Calculated properties

Hf$_{0.5}$Zr$_{0.5}$O$_{2}$ with the monoclinic P21/c structure and dual cation substitution by La (6.25%) and P (6.25%) (stress-free, one quasi-random Hf14Zr14La2P2O64 cell) was studied in r2SCAN+rVV10 (remark: not checked against measurements; the polar phase is strongly distorted; a more distorted form of the stress-free polar phase is lower), where its relative energy with respect to the ferroelectric Pca2_1 phase equals -59.0 meV per formula unit. Within LDA, m-Hf$_{0.5}$Zr$_{0.5}$O$_{2}$ (space group P21/c) with substitutional Al at 6.25% and Ti at 3.12% of cation sites plus charge-compensating vacancies at 1.56% of O sites (stress-free, one quasi-random Zr15Hf14Al2TiO63 cell) (remark: not checked against measurements) is found to have a relative energy with respect to the ferroelectric Pca2_1 phase of -33.2 meV per formula unit. Within r²SCAN, tetragonal (P42/nmc) ZrO$_{2}$:Ta,N with Ta at a cation-site fraction of 6.25% and N at an anion-site fraction of 3.12% (stress-free, one quasi-random Zr30Ta2O62N2 cell) (remark: the same calculation in r2SCAN+rVV10 missed its lab check) is found to have a relative energy with respect to the ferroelectric Pca2_1 phase of 29.5 meV per formula unit. Within PBEsol, Y/V-codoped HfO$_{2}$ in the antipolar Pbca phase, 6.25 cation% Y and 6.25 cation% V (stress-free, one quasi-random Hf28Y2V2O64 cell) (remark: not checked against measurements) is found to have a relative energy with respect to the ferroelectric Pca2_1 phase of -4.8 meV per formula unit.